With r2SCAN+rVV10, we obtain for the reaction Si-O + HCl → Si-Cl + H-O of one molecule with one Si-O bond in densified SiO$_{2}$ glass (unreacted host alone, at one 1.65 Å bond selected for a low saddle-point energy, between the attacked Si (bonded to 4 O) and the leaving O (bonded to 2 Si, bond angle 116°)) (remark: the glass is a bond-switching model) a Bader charge of the attacked Si of 3.26 e and a Bader charge of the leaving O of -1.62 e.